compound; space group; system; functional; remark; result
NbWS2Se2; Cm; -; optB88-vdW; -; density of electronic states g(E) within roughly 0.4 eV on either side of the Fermi level 0.433 states/eV per atom
CuNb2CS2; P3m1; -; LDA; -; density of electronic states g(E) within roughly 0.4 eV on either side of the Fermi level 0.292 states/eV per atom
InAgRbCl6 (100) surface; C2; thickness t = 10.4 Å; PET-OMat-S (machine-learned potential); -; surface energy γ 0.09 J m-2
RuCo2Ni2Al5; Cm; (11-20) surface, 6.1 Å film; r²SCAN; -; magnetization M 0.24 μB per atom
NiIn2; Fddd; (010) surface, 4.7 Å film; GGA-PBEsol; -; density of electronic states g(E) within roughly 0.2 eV on either side of the Fermi level 0.720 states/eV per atom
Ni4Pt5 (110) surface; I4/mmm; thickness t = 11.3 Å; r²SCAN; -; surface energy γ 1.99 J m-2
SnTiHf2Te5S3; Pm; -; r2SCAN+rVV10; doubtful: it includes the strain energy of another functional's geometry; ΔH_mix relative to Hf2TiSnS8 (P2/m) and Hf2TiSnTe8 (P2/m) 37.18 meV atom⁻¹
V3Nb2Ta2C7; R-3m; -; BEEF-vdW; -; density of electronic states g(E) within roughly 0.4 eV on either side of the Fermi level 0.484 states/eV per atom
AgKC2; P4/mmm; -; r2SCAN+rVV10; -; volume per atom 23.3 A^3/atom
AlInSe3; -; two-dimensional structure; HSE; -; "a-axis lattice constant 3.929 Å; geometric thickness (center to center of the outermost atoms) 6.411 Å"
SnTaSe2; P6_3/mmc; vanadium dopant on a Ta site, 1 of 8 replaced; r²SCAN; -; "a-axis lattice constant 3.427 Å; cell parameter along the c axis 18.41 Å; average of the 6 shortest interatomic distances from the doping site 2.520 Å; relative variation of the volume per atom -0.696 %"
WSTe; Pm; sheet, 1 layer; r2SCAN+D3(BJ); -; energy of cleavage 0.45 J m-2
Cs3CoCl5; I4/mcm; neutral Li interstitial, 36-atom cell; HSE; doubtful; theoretical largest spacing between adjacent energy levels near the Fermi level 1.919 eV
InIr2U2 (100) surface; P4/mbm; thickness t = 3.8 Å; PBEsol+SOC; -; "density of electronic states g(E) within roughly 0.2 eV on either side of the Fermi level 2.376 states/eV per atom; maximum site-projected spin moment 1.478 μ_B; magnitude of the largest atomic orbital magnetic moment 1.450 μ_B"
spinel copper cobaltite; -; neutral vacant O site (Va_O), 28-atom supercell; HSE; -; "density of electronic states g(E) within roughly 0.4 eV on either side of the Fermi level 0.024 states/eV per atom; DOS spin polarization near E_F -47.08 %; M_tot per cell 4 μ_B; maximum site-projected spin moment 0.778 μ_B"
Al5BN6; P-62m; -; rVV10; -; volume per atom 12.6 A^3/atom
Cu3Sc3SiGe2; P31m; Pt dopant on a Cu site (Pt_Cu), 1 of 9 replaced; mBEEF; -; density of electronic states g(E) within roughly 0.4 eV on either side of the Fermi level 0.275 states/eV per atom
RuWNbTa (110) surface; F-43m; thickness t = 6.7 Å; HSE; doubtful: it includes the strain energy of another functional's geometry; surface energy γ 3.26 J m-2
Zr3Si3N8; R3; C dopant on a N site (C_N) (next to 3 Zr), 1 of 16 replaced; MACE-MPA-0 (machine-learned potential); -; substitutional energy 3.34 eV
Ni2CoFe (10-10) surface; P-3m1; thickness t = 4.3 Å; MEAM (force field); -; surface energy γ 1.84 J m-2
strontium monofluorophosphate (SrPO3F); P2_1/c; H dopant on a F site (H_F), 1 of 4 replaced; r²SCAN; -; substitutional energy 3.83 eV
In2Al2PSbAs2; Cmm2; -; HSE12; -; volume per atom 26.1 A^3/atom
InAuRh2; P4/mmm; -; PET-OMAD-S (machine-learned potential); -; "stiffness matrix element C44 114.4 GPa; Poisson's ratio ν_H in the Hill approximation 0.372"
InCd2CuS4 (100) surface; I-42m; thickness t = 5.6 Å; r²SCAN; -; surface energy γ 0.92 J m-2